transition-state theory on optB88-vdW//r2SCAN+rVV10 gives SiH2I2 adsorbed on a full inhibitor layer of (dimethylamino)trimethylsilane (bound by SiMe3(NMe2) + H* → SiC3H9* + C2H7N; 0.7 per nm²) on methylated a-SiO2 representing SiOCH, with surface densities of 2.8 nm⁻² for Si-CH3 and 1.4 nm⁻² for OH (in-plane cell area 1.45 nm², pressure of the gas 10 Pa) (remark: not checked against measurements; one patch of a glass that a learned potential made; the slab may have a lower form; with estimated vibrations) a log10 θeq of the intact molecule at 400 °C, neglecting reactions of -8.5.
transition-state theory on r2SCAN+rVV10 predicts that Mo(CO)6 adsorbed on a full inhibitor layer of hexafluoroacetylacetone (enol) (bound by Hhfac + NH2* → C5HO2F6* + NH3; 1.7 per nm²) on amorphous Si3N4 with surface densities of 4.3 NH2 and 4.3 NH per nm² (in-plane cell area 1.16 nm², pressure of the gas 10 Pa) (remark: not checked against measurements; one patch of a glass that a learned potential made; the slab has a lower form; with estimated vibrations) has a log10 θeq of the intact molecule at 250 °C, neglecting reactions of -8.3.